At the r2SCAN level, Ga₃NO₃ (R-3m, No. 166) shows a shear modulus of 110 GPa and a tensile modulus of 281 GPa.

At the r2SCAN level, NiRhAs (Pnma) shows a shear modulus of 53 GPa and a tensile modulus of 146 GPa.

According to r2SCAN+rVV10, cubic indium germanate has a shear modulus of 101 GPa and a tensile modulus of 265 GPa.

At the r2SCAN level, Cd₃Te₄Zn (I-42m, No. 121) shows a shear modulus of 16 GPa and a tensile modulus of 43 GPa.